Task: estimate the r²SCAN result for TiNbMn₂ in P4/mmm.
Answer: electronic density of states at the Fermi level N(E_F) 0.51 per eV per atom

Task: estimate the r²SCAN result for La₅Cu₂ in C2/c.
Answer: resistivity–mean free path product along the worst axis 31.2 ×10⁻¹⁶ Ω m²

Task: estimate the r²SCAN result for La₆C₂O₂N in C2/m.
Answer: volume per atom 20.7 Å3/atom

Task: estimate the r²SCAN result for SrPdAg₄ in P6̄m2.
Answer: EFG tensor eigenvalue V_zz for Sr 6.27 ×10²¹ V/m², asymmetry parameter η of the Sr EFG tensor 0.00, absolute value of the nuclear quadrupole coupling constant of strontium 46.2 MHz, maximum strontium nuclear quadrupole resonance (NQR) frequency 7.71 MHz, EFG tensor eigenvalue V_zz for Pd -6.07 ×10²¹ V/m² and asymmetry parameter η of the Pd EFG tensor 0.00